Simulation summary

- (110) surface of molybdenum with a 2×1 superstructure of oxygen in threefold hollows at half-monolayer coverage, surface Mo atom (bonded to O and 10 Mo, and to F of the adsorbate; 1.1 Å below the adsorbate-free surface's top heavy atom; one of 4 alike) beside reacted MoF6 (split into F4Mo (on Mo and O) and 2 × F (on Mo)), coverage 0.89 per nm²: RPBE ΔSCF on r²SCAN+rVV10 geometries (remark: its lab check passed, but had no case like this; other products may be lower) core-level Mo 3d5/2 binding energy (from the Fermi level, calibrated to one measured line) 228.05 eV, core-level Mo 3d5/2 binding-energy shift (relative to the substrate's own line) 0.16 eV